| Compound | Space group | Theory | Result |
|---|---|---|---|
| In2Al3P5 | R3m | GW (G₀W₀@r²SCAN) | calculated smallest direct gap 2.693 eV |
| Ba3Ag2Cd2As4 | P-3m1 | PBEsol | volume 27 Å³ per atom |